Relaxed structures from a DFT study of Ga on Al's site next to Hf on Al's site in Al2O3 (C2/m); on the Al site with 4 O at a mean 1.77 Å and the Al site with 6 O at a mean 1.93 Å

They can include metastable forms, forms that only their symmetry keeps from distorting, and reference structures, such as a clean host or a free molecule. Many lattices were held, and may come from another functional. Learned potentials proposed many of the starting structures, and made any amorphous part.

A supercell with the defect (74 Al, 1 Ga, 1 Hf and 114 O atoms, net moment 1 μB), relaxed in HSE06:
190
Lattice="1.3533 11.64 -5.4554 -10.4556 5.82 -5.4297 3.1978 7.275 10.8979" pbc="T T T"
Al -8.428 14.562 -9.28
Al -8.434 17.469 -9.275
O -8.063 11.646 -7.559
O -8.031 14.555 -7.571
O -8.033 17.464 -7.568
Al -5.215 13.083 -7.077
Al -5.211 16.003 -7.059
O -4.254 11.649 -6.766
O -4.281 14.546 -6.769
Al -8.365 10.192 -6.423
Al -8.343 13.099 -6.433
Al -2.444 14.554 -6.44
Al -8.335 16.005 -6.435
O -0.601 11.656 -5.805
O -6.506 13.09 -5.818
O -6.503 16.004 -5.812
O -6.503 18.912 -5.813
O -6.564 10.182 -5.749
O -8.519 8.724 -5.067
O -2.57 10.194 -5.057
O -8.512 11.649 -5.062
O -2.592 13.1 -5.075
O -8.489 14.548 -5.072
O -2.595 16.006 -5.076
Al -6.658 14.548 -4.454
Al -6.654 20.372 -4.456
Al -6.664 5.848 -4.445
Al -6.683 8.739 -4.425
Al -0.75 10.195 -4.439
Al -6.676 11.638 -4.441
Al -0.76 13.098 -4.45
Al -6.66 17.457 -4.449
O -4.833 8.735 -4.103
O 1.089 10.196 -4.128
O -4.832 11.633 -4.124
O 1.078 13.099 -4.126
O -4.82 14.552 -4.118
O -4.819 17.457 -4.121
Al -3.873 7.29 -3.835
Al -3.885 10.185 -3.838
Al -3.896 13.088 -3.845
Al -3.882 16.004 -3.825
O -6.969 4.403 -3.311
O -6.988 7.285 -3.3
O -1.053 8.737 -3.31
O -7 10.188 -3.292
O -1.062 11.648 -3.31
O -6.976 13.096 -3.315
O -1.071 14.552 -3.31
O -6.972 16.002 -3.315
O -6.975 18.917 -3.32
O -6.986 21.83 -3.321
O -3.493 18.943 -2.157
O -3.48 4.369 -2.122
O -3.478 7.277 -2.126
O -3.484 10.18 -2.13
O -3.496 13.079 -2.139
O -3.482 16.008 -2.108
Al -0.68 2.913 -1.605
Al -0.663 5.825 -1.602
Al -6.566 7.271 -1.602
Al -0.658 8.733 -1.607
Al -6.574 10.178 -1.597
Al -0.65 11.637 -1.612
Al -6.577 13.089 -1.609
Al -0.674 14.541 -1.603
Al -6.572 16.006 -1.608
Al -0.67 17.475 -1.615
Al -6.586 18.925 -1.608
Al -6.578 21.839 -1.613
O 0.256 4.364 -1.311
O -5.63 5.819 -1.312
O 0.269 7.28 -1.313
O -5.634 8.726 -1.314
O 0.28 10.185 -1.32
O -5.643 11.634 -1.319
O 0.275 13.094 -1.316
O -5.642 14.544 -1.327
O 0.24 16.008 -1.283
O -5.643 17.47 -1.335
O -5.652 20.384 -1.339
Al -3.79 5.823 -0.991
Al -3.792 8.727 -0.997
Al -3.805 11.625 -1
Al 2.118 13.093 -1.004
Al -3.81 14.521 -1.007
Al -3.811 17.507 -1.025
Al -3.818 20.398 -1.017
O -1.964 2.917 -0.354
O -1.959 5.822 -0.359
O -1.954 8.725 -0.365
O -7.864 10.184 -0.355
O -1.949 11.61 -0.372
O -7.865 13.093 -0.36
O -1.978 14.465 -0.365
O -1.98 17.558 -0.391
O -3.978 18.987 0.31
O -3.945 7.272 0.365
O -3.946 10.171 0.364
O 1.967 11.635 0.36
O -3.962 13.056 0.356
O 1.977 14.543 0.351
O -4.064 15.997 0.372
O -3.95 21.859 0.357
Al -2.098 19.074 0.922
Al -2.118 4.362 1.003
Al -2.111 7.262 0.994
Al -2.102 10.141 0.99
Al -8.007 11.641 0.998
Al -2.094 12.981 0.968
Hf -2.166 16.029 1.236
O -0.28 4.366 1.333
O -0.271 7.275 1.327
O -6.177 8.736 1.32
O -0.255 10.172 1.319
O -6.178 11.635 1.328
O -0.237 13.092 1.333
O -6.204 14.518 1.328
O -6.188 17.497 1.329
O -0.246 18.928 1.325
O -6.162 20.38 1.34
O -0.137 16.015 1.408
Al 0.655 2.913 1.614
Al 0.659 5.819 1.611
Al -5.244 7.279 1.598
Al 0.68 8.72 1.608
Al -5.235 10.186 1.61
Al 0.685 11.623 1.617
Al -5.236 13.085 1.619
Al 0.758 14.512 1.648
Al -5.357 16.005 1.632
Al 0.76 17.515 1.645
Al -5.212 18.93 1.618
O -2.423 5.816 2.136
O -2.419 8.709 2.128
O -2.403 11.567 2.128
O -2.581 17.812 2.099
O -2.407 20.468 2.109
O -2.469 14.27 2.205
O 1.052 2.916 3.32
O 1.052 5.816 3.318
O 1.077 8.728 3.317
O -4.848 10.203 3.317
O 1.088 11.635 3.324
O -4.862 13.101 3.33
O 1.155 14.525 3.346
O -4.879 16.008 3.318
O 1.082 20.383 3.321
O 1.123 17.474 3.35
Al -2 8.743 3.825
Al -2.003 11.648 3.835
Ga -2.046 17.374 3.832
Al -2.011 14.551 3.889
O -1.079 7.284 4.13
O -1.067 10.191 4.127
O -7 11.651 4.134
O -7.004 14.552 4.142
O -1.056 13.088 4.156
O -0.949 15.911 4.235
Al 0.762 7.276 4.447
Al 0.752 4.365 4.454
Al 0.77 10.185 4.455
Al -5.157 11.655 4.461
Al 0.776 13.09 4.476
Al -5.162 14.553 4.47
Al 0.837 15.997 4.484
Al 0.764 18.922 4.473
O -3.303 8.784 5.06
O 2.602 10.182 5.08
O -3.306 11.664 5.079
O 2.607 13.086 5.095
O -3.324 14.56 5.106
O 2.62 16.013 5.098
O 0.622 5.831 5.803
O 0.607 8.739 5.817
O 0.617 11.641 5.827
O -5.305 13.106 5.826
O 0.647 14.536 5.852
Al 2.423 8.723 6.436
Al -3.46 10.256 6.438
Al 2.436 11.655 6.445
Al 2.458 14.548 6.467
O -1.613 10.213 6.768
O -1.621 13.115 6.781
Al -0.682 8.759 7.071
Al -0.681 11.664 7.068
O 2.107 7.269 7.571
O 2.15 10.188 7.576
O 2.134 13.096 7.594
Al 2.515 7.281 9.281
